[harmonic transition-state theory on optB88-vdW//rev-vdW-DF2] the reaction SiHCH3* → SiCH3* + H* on Si-terminated MnP-type RhSi(011) (axes b < a < c) (remark: the same calculation in rev-vdW-DF2 missed its lab check on barriers): log10 of the forward rate constant in s⁻¹ (200 °C) = 9.0, log10 of the forward rate constant in s⁻¹ (300 °C) = 9.6, log10 of the forward rate constant in s⁻¹ (400 °C) = 10.1, log10 of the backward rate constant in s⁻¹ (300 °C, per site at unit coverages) = 9.4
[binary-encounter-Bethe (BEB) theory on Hartree-Fock orbitals with an ωB97M-V threshold] gaseous c-C4H2F6, name: 1,1,2,2,3,3-hexafluorocyclobutane (remark: not checked against measurements; its ionization threshold is unsure): total electron-impact ionization cross section at 100 eV = 11.4 Å², total electron-impact ionization cross section at 200 eV = 10.7 Å², total electron-impact ionization cross section at 500 eV = 7.11 Å², total electron-impact ionization cross section at 1000 eV = 4.54 Å²
[CCSD(T)//ωB97X-D3(BJ)] dissociative attachment process e + PClBr2 → Cl⁻ + PBr2 in the gas phase (remark: not checked against measurements): thermochemical threshold energy at 0 K = -0.37 eV
[RPBE//rev-vdW-DF2] adsorbed AlBr(CH3CH(CH2)CH3)2 on the aluminum-terminated (110) surface of Al3Ta (remark: the same calculation in rev-vdW-DF2 missed its lab check; some starts fell apart, so it may be short-lived): adsorption energy (negative if bound) = -0.20 eV, formation energy (against Al(s), HBr(g), CH4(g) and H2(g)) = 5.04 eV